Calculated properties

When GaAlBAs3 (P3m1, trigonal) is calculated with GGA-PBE, the volume per atom is 20.4 Å^3/atom.